titanium occupying ruthenium sites at a Σ7 (321)/[-111] symmetrical tilt boundary in RuAl with the CsCl structure, areal solute density 1.0 atoms/nm² by r²SCAN (remark: not checked against measurements) => minimum E_seg with respect to an equivalent bulk RuAl site (negative if bound) -0.61 eV